DFT results

H<sub>2</sub>O* → OH* + H* on ethylbenzene-precovered Ru(0001) (1.3 molecules/nm²), 1.59 nm² cell, PhEt: ethylbenzene; r2SCAN+rVV10//rev-vdW-DF2 (remark: the same calculation in rev-vdW-DF2 missed its lab check on clean surfaces' barriers); activation barrier relative to the adsorbed reactant: 0.62 eV; reverse activation barrier from the separately adsorbed products: 1.19 eV
surface decomposition of CH<sub>2</sub>NH<sub>2</sub>* to CH<sub>2</sub>NH* + H* on the Si termination of CoSi<sub>2</sub>(111); optB88-vdW//rev-vdW-DF2 (remark: the same calculation in rev-vdW-DF2 missed its lab check); activation barrier relative to the adsorbed reactant: 1.06 eV
the reaction Rh(EtCp)* → Rh(cyclo[C(CHCH3)CHCHCHCH])* + H* on Rh(211); r2SCAN+rVV10//rev-vdW-DF2 (remark: the same calculation in rev-vdW-DF2 missed its lab check; the slab's lower magnetic state isn't used); activation barrier relative to the adsorbed reactant: 0.57 eV
CHNH* → CNH* + H* on Mo(321); rev-vdW-DF2 (remark: this method missed its lab check); activation barrier relative to the adsorbed reactant: 0.54 eV
decomposition of adsorbed CH<sub>2</sub>CCH to adsorbed CH<sub>2</sub>C and adsorbed CH on Al-terminated θ-CuAl<sub>2</sub>(001); optB88-vdW//rev-vdW-DF2 (remark: the same calculation in rev-vdW-DF2 missed its lab check); activation barrier relative to the adsorbed reactant: 1.77 eV
elementary step Ta(NH<sub>3</sub>)Cl* → Ta(HCl)(NH<sub>2</sub>)* on the N termination of ε-TaN(10-11); optB88-vdW//rev-vdW-DF2 (remark: the same calculation in rev-vdW-DF2 missed its lab check; only an estimate, as no saddle converged); activation barrier relative to the adsorbed reactant: 1.63 eV
the reaction CH3CHCHC* → CH2CHCHC* + H* on Ir(111); rev-vdW-DF2 (remark: this method missed its lab check); activation barrier relative to the adsorbed reactant: 0.66 eV
the reaction AlH2(N(CH3)2)* → AlH2* + N(CH3)2* on Al/Sc-terminated Al3Sc(111); optB88-vdW//rev-vdW-DF2 (remark: the same calculation in rev-vdW-DF2 missed its lab check); activation barrier relative to the adsorbed reactant: 0.77 eV; E<sub>TS</sub> − E(gas-phase reactant): -1.30 eV